Crystal  Symmetry  Case  Theory  Remark  Result
EuGe2-type BaSi2  -  (11-20)-plane biaxial strain: -0.75%  LDA  -  density of states within about 0.2 eV of the Fermi level 0.336 states/eV per atom; mean Fermi velocity 5.744 10⁵ m/s; Drude plasma energy (mean over directions) 3.810 eV
Ca4AgAu3P4  Imm2  -  PET-MAD-S 1.6 (machine-learned potential)  -  transverse speed of sound in a polycrystal 2.396 km/s; elastic Debye temperature 288.3 K
RbAsS2  Cc  -  LDA  -  elastic Debye temperature 145.4 K
Ba2CaRuO6  I4/m  -  SevenNet-l3i5 (machine-learned potential)  not the ground state  elastic constant C44 23.27 GPa; Poisson's ratio (Hill average) 0.345; longitudinal speed of sound in a polycrystal 5.341 km/s; transverse speed of sound in a polycrystal 2.599 km/s; elastic Debye temperature 351.8 K